| crystal | symmetry | system | functional | remark | result | measured |
|---|---|---|---|---|---|---|
| Ar | R-3m | at 2 GPa | LDA | - | computed smallest valence-to-conduction band gap at the same k-point 8.349 eV | Ar (fcc, Fm-3m) at ambient pressure: band gap = 14.15 eV |
| Mn4CrNb5 | P4/mmm | -3% biaxial strain in the (001) plane | GGA-PBEsol | - | near-Fermi-level density of states (DOS, window half-width ≈ 0.2 eV) 0.624 states/eV per atom; largest local spin magnetic moment μ_spin 0.000 μB; strain energy 41.02 meV per atom; mean in-plane stress (negative in compression) -15.89 GPa | - |
| CdCu2GeSe4 | C2 | - | GGA-PBEsol | - | energy relative to the I-42m ordering 11.67 meV per atom | - |
| B2 AlPd | Pm-3m | +1% uniaxial strain along [111] | rev-vdW-DF2 | - | V/N 14.4 Å^3/atom | - |
| C10H8N2S | P-1 | at 1.5 GPa | TM | - | electron effective mass 2.43 m_0 | - |
| AuRhTa | I4mm | - | GGA-PBEsol | - | near-Fermi-level density of states (DOS, window half-width ≈ 0.2 eV) 0.592 states/eV per atom; Fermi-surface average of vF 3.566 10⁵ m/s | - |
| Ge5S2Se2Te | R3m | - | r²SCAN | - | calculated density 5.054 g/cm^3; average nearest-neighbor distance ⟨dNN⟩ 2.620 Å; lattice parameter a 3.914 Å; unit-cell edge length c 52.97 Å; mean distance d_avg of the 6 nearest atoms from the Ge site 2.891 Å | - |
| Sn2CaS3 | I4/mmm | - | LDA | - | V/N 22.6 Å^3/atom | - |
| Pt3Cu4 | R3m | -2% biaxial strain in the (0001) plane | r²SCAN | - | near-Fermi-level density of states (DOS, window half-width ≈ 0.2 eV) 0.409 states/eV per atom; strain energy 13.97 meV per atom; mean in-plane stress (negative in compression) -8.758 GPa | - |
| Cu2SiSe3 | Cc | +4.5% biaxial strain in the (100) plane | LC-ωPBE | - | lowest photon energy hν with α ≥ 10 μm⁻¹ 5.886 eV; reflectance at 589 nm 15.78 %; 589 nm refractive index 2.318; optical extinction coefficient at a wavelength of 589 nm 0.000; 193 nm refractive index 3.158; optical extinction coefficient at a wavelength of 193 nm 1.048 | - |
| MnLaGe | Pmmn | spins up-down-up-down | LDA | doubtful: it includes the strain energy of another functional's geometry | E − E(FM start) -5.598 meV per Mn atom | - |
| Hf6N6TeS2 | P-31m | - | mBEEF | - | formation energy from the elements -1.75 eV per atom | - |
| IrBaF6 | R-3m | -1.5% uniaxial strain along [11-20] | SevenNet-0 (machine-learned potential) | - | strain energy 0.276 meV per atom; longitudinal stress in uniaxial tension (+) or compression (−) -0.374 GPa | - |
| Pt3Zn2 | R-3m | - | r²SCAN | - | V/N 14.8 Å^3/atom | - |
| Cd3MgSeTe3 | Amm2 | - | GAM | - | hole eff. mass (directional harmonic avg.) 0.235 m_0 | - |
| Al3PtRu2 | P4/mmm | - | HSE12 | - | near-Fermi-level density of states (DOS, window half-width ≈ 0.2 eV) 0.174 states/eV per atom | - |
| SrHOCl | P63mc | - | HSE | - | computed Eg 6.55 eV | - |
| AlCoMg2 | P6_3/mmc | - | TPSS | - | V/N 16.6 Å^3/atom | - |
| Mg2CdZnO4 | P3m1 | +2.4% biaxial strain in the (0001) plane, other dimensions held | GGA-PBEsol | - | lowest optical phonon frequency at Γ (imaginary shown as negative) 56.57 cm^-1 | - |
| AlCuAgTi | F-43m | - | r²SCAN | - | bulk modulus B0 137 GPa | - |
| C14H8Se2 | P2_1/c | - | GW (G0W0 from PBEsol) | - | computed Eg 3.99 eV | - |
| Pt2Nb3 | P6_3/mmc | - | HISS | - | near-Fermi-level density of states (DOS, window half-width ≈ 0.2 eV) 0.597 states/eV per atom | - |
| Ga5FeLu | P4/mmm | - | PET-OMat-S (machine-learned potential) | - | polycrystalline shear modulus in the Voigt-Reuss-Hill approximation 53.97 GPa; polycrystalline Young's modulus (Hill) 134.1 GPa; single-crystal elastic constant C11 157.6 GPa; single-crystal elastic constant C12 40.71 GPa; single-crystal elastic constant C13 54.54 GPa; single-crystal elastic constant C33 166.2 GPa | - |
| PtMg2Sr | Cmcm | - | HSE | - | V/N 25.1 Å^3/atom | - |